formula & space group & case & functional & remark & result \\
\hline
elementary step CH3CNHCH2* + * → CH3CNHCH* + H* on Ru(10-15) & - & - & RPBE//rev-vdW-DF2 & - & forward activation barrier from the adsorbed reactant 0.82 eV \\
In-Ga-Zn oxide (amorphous, 2:1:3 metal atomic ratio) & - & Zn atom (bonded to 4 O; to 3 O without the defect; 2.93 Å from the defect) at an O vacancy (charge +2; the missing O was bonded to 2 In, 1 Ga and 1 Zn; nearest metals In at 2.2 Å, Ga at 2.3 Å, In at 2.3 Å, Zn at 2.9 Å and Zn at 3.4 Å) & LAK on r2SCAN geometries & such values missed their lab check; a learned potential made the glass; includes a lasting rearrangement of the glass & zinc-67 quadrupolar coupling C_Q -28.3 MHz \\
polar orthorhombic (Pca21) ZrO2 with Zn on 3.12% of the cation sites and Mo on 3.12% of the cation sites & - & stress-free, one quasi-random Zr30ZnMoO64 cell & r2SCAN & not checked against measurements & unit-cell parameter a 5.289 Å; unit-cell parameter b 5.064 Å; c-axis lattice constant 5.093 Å \\
gaseous MgCl(OEt) & - & name: chloro(ethoxo)magnesium & binary-encounter-Bethe (BEB) theory on Hartree-Fock orbitals with an ωB97M-V threshold & not checked against measurements & total electron-impact ionization cross section at 10 eV 0.0463 Å²; total electron-impact ionization cross section at 12 eV 0.477 Å²; total electron-impact ionization cross section at 15 eV 1.97 Å²; total electron-impact ionization cross section at 20 eV 4.95 Å²; total electron-impact ionization cross section at 30 eV 9.02 Å²; total electron-impact ionization cross section at 50 eV 12.3 Å² \\
baddeleyite-type HfO2 & - & V_Hf, net spin 1 μB at charge +1 and 0 μB at charge 0 & r2SCAN & the same atoms are lower as another defect; the host also self-traps holes; from an extrapolated curve; such barriers missed their lab check, and real ones can be far lower & classical activation energy for hole capture at charge 0, from the CC diagram 0.15 eV; Marcus hole-capture barrier, q = 0 0.19 eV \\
α-cristobalite SiO2(101) with 4.9 single silanols per nm² & - & Si atom (bonded to 2 F, and to O of the surface) of intact adsorbed SiF2, coverage 0.61 per nm² & HSE06 ΔSCF on r2SCAN+rVV10 geometries & its lab check passed, but had no case like this; at best metastable, as a reacted form is lower & Si 2p3/2 core-level binding energy (CLBE, from the surface's pre-adsorption vacuum level, aligned to one measured peak) 108.61 eV; Si 2p3/2 chemical shift referenced to the substrate's own Si 2p3/2 line -0.08 eV \\
gaseous Rh(allyl) & - & name: (allyl)rhodium & r2SCAN-D4//ωB97X-D3(BJ) & not checked against measurements; more diffuse functions might bind the anion more & adiabatic electron affinity E_ea 0.36 eV; vertical photodetachment energy of the anion 0.34 eV \\
InP & F-43m & Sn replacing P at the coherent twin interface with (111) twin plane, a rotation twin, charge -1, relative to its site in the bulk on the polar fault's lower-energy side & HSE06 on r2SCAN geometries (VASP) & not checked against measurements; uncertain by about 0.005 eV from the potential step across the fault & site energy at 1.3 Å from the fault center toward the cation face (hexagonal stacking) 0.012 eV; site energy E_site in cubic (ABC) stacking at a distance of 2.1 Å from the central plane of the fault in the anion-face direction 0.005 eV \\
amorphous InGaZnO4 (cooled at 270 K/ps) & - & Ga atom (bonded to 4 O; 3.78 Å from the defect) at an O vacancy holding two H (charge 0; as two H on metals; the missing O was bonded to 3 Zn; nearest metals Zn at 1.6 Å, Zn at 2.1 Å, Zn at 2.3 Å, Zn at 3.1 Å and In at 3.7 Å) & r2SCAN & such values missed their lab check; a learned potential made the glass & ⁷¹Ga QCC (C_Q) 26.7 MHz; asymmetry parameter of the nuclear quadrupole interaction 0.43 \\
CpH adsorbed on Si-terminated TaSi2(10-12) & - & - & r2SCAN+rVV10//rev-vdW-DF2 & the same calculation in rev-vdW-DF2 missed its lab check on binding energies & harmonic ΔG_ads at 200 °C, 10 Pa -0.10 eV; harmonic ΔG_ads at 300 °C, 10 Pa 0.19 eV; harmonic ΔG_ads at 400 °C, 10 Pa 0.47 eV \\
gas-phase oxidative addition of CH3CH2I to PtCl2(CO)2 to form Pt(C2H5)Cl2I(CO)2 & - & - & PBE0-D3(BJ)//ωB97X-D3(BJ) & the same calculation in ωB97M-V missed its lab check on transition metals' reaction enthalpies & reaction enthalpy ΔH_r (298 K) 55.7 kJ mol⁻¹ \\
hydroxylated α-Al2O3(0001) with a bridging OH density of 15.3 nm⁻² & - & band of the O-H stretch of hydrogen-bonded OH bonded to two Al and Hf (2 modes per cell) at the reacting site after the step O-H* + Hf(MeCp)2Me(OMe) → O-Hf(MeCp)2(OMe)* + CH4, 1.4 nm² cell & PBEsol & not checked against measurements; the product may have lower forms & infrared intensity per cell for polarization perpendicular to the surface 130 km/mol \\
Ga2O3 with an amorphous structure & - & O atom (bonded to 3 Ga; 3.04 Å from the defect) at interstitial H (charge +1; as a hydroxyl; nearest metals Ga at 2.3 Å, Ga at 2.6 Å, Ga at 2.7 Å, Ga at 2.8 Å and Ga at 2.9 Å) & r2SCAN & such values missed their lab check; a learned potential made the glass; includes a lasting rearrangement of the glass & electric quadrupole coupling constant C_Q of the O-17 nucleus 5.82 MHz; asymmetry parameter of the nuclear quadrupole interaction 0.67 \\
gas-phase reaction BMe2(OiPr) → BMe2 + OiPr & - & - & a collision-limit estimate on r2SCAN-D4//PBE0-D3(BJ) & not checked against measurements & upper-limit estimate of log10(k_∞ / s⁻¹) at T = 200 °C -39.6; upper-limit estimate of log10(k_∞ / s⁻¹) at T = 300 °C -29.2; upper-limit estimate of log10(k_∞ / s⁻¹) at T = 400 °C -21.9 \\
In-Ga-Zn oxide (amorphous, 1:1:2 metal atomic ratio) & - & O atom (bonded to 1 Ga and 2 Zn at 1.80 to 1.97 Å), defect-free, quenched sample 1 & LAK on r2SCAN geometries & such values missed their lab check; a learned potential made the glass & electric quadrupole coupling constant C_Q of the O-17 nucleus 3.15 MHz \\
Al(N(CH3)3)* → Al* + N(CH3)3* on Al-terminated Al3Ta(110) & - & - & RPBE//rev-vdW-DF2 & - & forward activation barrier from the adsorbed reactant 0.18 eV \\
N2H4* → NH2NH* + H* on Rh(211) already carrying 9.4 × 10¹⁴ NH/cm² & - & 1.07 nm² cell & harmonic transition-state theory on rev-vdW-DF2 & this method missed its lab check on clean surfaces' barriers; the surface itself rearranges & log₁₀ of the forward rate constant k_f (s⁻¹) at 200 °C 2.4; log₁₀ of the forward rate constant k_f (s⁻¹) at 300 °C 4.1; log₁₀ of the forward rate constant k_f (s⁻¹) at 400 °C 5.2; log10 k_b (s⁻¹ per site, unit coverages) at 300 °C 2.0; log10 of the reactive sticking coefficient at 300 °C, neglecting site blocking by the layer -6.5 \\
bixbyite In2O3 & Ia-3 & Li on In's site, charge -2, on the In site with 6 O at 2.13 to 2.23 Å & r2SCAN & such values missed their lab check, which had only other elements & In 3d binding-energy shift from the defect-free crystal in the initial-state approximation (average of 2 atoms 3.3 Å from the defect center) -0.85 eV; In 3d binding-energy shift from the defect-free crystal in the initial-state approximation (average of 4 atoms 3.4 Å from the defect center) -0.86 eV; In 3d binding-energy shift from the defect-free crystal in the initial-state approximation (average of 3 atoms 3.7 Å from the defect center) -0.65 eV \\
gas-phase dissociative electron attachment e⁻ + Ru(allyl)Cl(CO)3 → Ru(allyl)Cl(CO)2⁻ + CO & - & - & ωB97M-V//ωB97X-D3(BJ) & not checked against measurements & thermochemical threshold at 0 K -0.50 eV \\
through-layer Se divacancy on neighbouring sites of the two faces of free-standing single-layer 1T-SnSe2 & - & - & r2SCAN+rVV10 + spin-orbit coupling & such values missed their lab check & (+1/+2) level relative to the valence band maximum -0.08 eV; (+1/+2) level's depth below the conduction band minimum 1.16 eV; ε(+2/+1) − E_vac -6.38 eV; (0/+1) level relative to the valence band maximum 0.51 eV; donor ionization energy (0/+1) 0.57 eV; ε(+1/0) − E_vac -5.79 eV \\
amorphous silicon oxycarbide with 9% C and no H (modelled as Si42C10O64) & - & one CH4 molecule, at one cell's lowest site, centred 3.15 Å from the nearest atom of the undisturbed glass, closest contact H to O 2.77 Å, at rest & r2SCAN+rVV10 & the glass is a bond-switching model & 7th highest harmonic frequency of the guest (host atoms fixed) 1310 cm^-1; 8th highest harmonic frequency of the guest (host atoms fixed) 1310 cm^-1; 9th highest harmonic frequency of the guest (host atoms fixed) 1310 cm^-1; 10th highest harmonic frequency of the guest (host atoms fixed) 190 cm^-1; 11th highest harmonic frequency of the guest (host atoms fixed) 180 cm^-1; 12th highest harmonic frequency of the guest (host atoms fixed) 120 cm^-1 \\
clean (2 × 1) Si(001) surface & - & band of the bend of SiH bonded to three Si (2 modes per cell) at the reacting site after the step SiH3CH3(g) → SiH2CH3* + H* (at the two atoms of one dimer (bare Si and bare Si)), 2.4 nm² cell & PBEsol & not checked against measurements; the product may have lower forms; rough, from few k-points & in-plane IR intensity per cell (x + y) 510 km/mol \\
aqueous-phase hydrolysis of the Ga-As linkage by water in the GaCl2(H2O)-AsH2 cluster representing GaAs & - & 3 further explicit waters, in pure water, hydrolysis & PBE0-D3(BJ)/SMD//B3LYP-D4 & this method missed its lab check; the metal has fewer neighbors than in many solids, so may react far more easily than its film; the metal may hold too few waters; ωB97M-V's barriers on metals are below measured ones & largest free energy barrier at 25 °C measured from the reactants or any preceding minimum 60.6 kJ mol⁻¹; log10 k (Eyring, per bond, k in s⁻¹, 25 °C, pure water) 2.2 \\
beta-Si3N4 & - & Al_Si, net spin 1 μB at charge 0 and 0 μB at charge -1 & HISS & - & offset ΔQ of the potential energy curve minima for charge states 0 and -1 1.18 amu^½ Å; largest single-atom relaxation between charge states 0 and -1 0.11 Å \\
Al5W & P6_322 & substitutional W on the Al sublattice paired with a single Al vacancy & PBEsol + transition-state theory with r2SCAN vibrations & the same calculation in r2SCAN missed its lab check on diffusion in compounds; a lower path may exist & base-10 logarithm of the point-defect diffusivity (cm²/s) at 300 °C for migration within the basal plane -19.0 \\
gas-phase dissociative electron attachment e⁻ + Ti(NEtMe)2 → Ti(NEtMe)⁻ + NEtMe & - & - & ωB97M-V//ωB97X-D3(BJ) & not checked against measurements & thermochemical threshold at 0 K 2.73 eV \\
surface-bound CH3CH2C on (10-11)-oriented hexagonal MoSi2 with silicon termination & - & - & r2SCAN+rVV10//rev-vdW-DF2 & the same calculation in rev-vdW-DF2 missed its lab check & formation energy relative to CH4(g) and H2(g) 2.36 eV \\
polar orthorhombic (Pca21) ZrO2 with Ti on 12.5% of the cation sites & - & (001) film at -2% biaxial strain, one quasi-random Zr28Ti4O64 cell & r2SCAN & not checked against measurements & mean static relative permittivity at constant strain 28.9; clamped out-of-plane dielectric constant of the film (static) 33.4; average ion-clamped dielectric constant ε_∞ 5.28; clamped static relative permittivity along a (long axis) 23.9; b-axis static k value at fixed strain 29.4; ε_33^S (static, polar axis c) 33.4 \\
5-layer stack of WSe2 in AbA CaC AcA BaB AbA stacking & - & sites lettered from the bottom, anions in capitals & r2SCAN+rVV10 & not checked against measurements & electrostatic potential offset of layer 5 relative to layer 4 (averaged over each layer's atoms, layers labelled from the bottom) -6.8 mV; 2D electron density gained by layer 5 from layer 4 beneath it 0.11 ×10¹² cm⁻² \\
W (110), bare & - & reaction HfCl4 → HfCl3* + Cl* at a full inhibitor layer of methanethiol (bound by MeSH → CH3S* + ½ H2; 8.1 per nm²), less one molecule per cell,, 1.48 nm² cell, gas at 10 Pa & transition-state theory on r2SCAN+rVV10 & not checked against measurements; a higher saddle may lie on the way; a lower path may exist; a product has no bond to the surface, and might desorb; an unconfirmed saddle; other bonds change too; the inhibitors move aside, over an unknown barrier; the reference layer relaxed to a lower form; with estimated vibrations & log10 of the reverse rate constant in s⁻¹ at 250 °C 11.5 \\
isolated Li⁰–Bi⁰ atom pair & - & lowest electronic state found, relative to the separate atoms & scalar-relativistic LDA & not checked against measurements; lacks spin-orbit coupling, which matters here & interaction potential at an internuclear distance of 0.7 Å 160.2 eV; interaction potential at an internuclear distance of 0.8 Å 100.5 eV; interaction potential at an internuclear distance of 0.9 Å 63.91 eV; interaction potential at an internuclear distance of 1 Å 41.33 eV; interaction potential at an internuclear distance of 1.1 Å 27.18 eV; interaction potential at an internuclear distance of 1.2 Å 18.14 eV \\
amorphous Ga-Zn oxide (Ga:Zn = 1:2) & - & O atom (bonded to 1 Ga and 3 Zn; 3.55 Å from the defect) at interstitial H (charge +1; as a hydroxyl; nearest metals Ga at 2.4 Å, Zn at 2.5 Å, Zn at 2.6 Å, Ga at 2.8 Å and Zn at 3.1 Å) & HSE06 on r2SCAN geometries & such values missed their lab check; a learned potential made the glass & electric quadrupole coupling constant C_Q of the O-17 nucleus -2.72 MHz \\